DFT results

| compound | symmetry | case | theory | remark | result |
|---|---|---|---|---|---|
| Nowotny–Juza LiMgAs | - | - | r2SCAN | - | volume 19 Å³/atom |
| CuAl₂AsSe₂ | I4̄m2 | - | MS2 | doubtful: it includes the strain energy of another functional's geometry | energy of formation -0.6 eV/atom |
| Cs2OsO2F4 | C2/m | +2.4% uniaxial strain along [001] | PBEsol | - | energy relative to the unstrained cell 0.654 meV/atom; uniaxial stress, positive in tension 0.451 GPa |
| NiAg | R3̄m | - | AM05 | - | volume 14 Å³/atom |
| Sr₂Ag₃In | Cm | - | HSE12s | - | volume 28 Å³/atom |
| Gd₃Pd₂Rh₄In₃ | Imm2 | - | MVS | - | net moment 1.8 μB/atom |
| KAg₂PSe₄ | I4̄2m | - | LDA | doubtful: the gap is so narrow that the bands may be inverted | mean electron mass 0.14 m_e |
| RbK3Na2P2 | P3m1 | - | LC-ωPBE | - | volume 30 Å³/atom |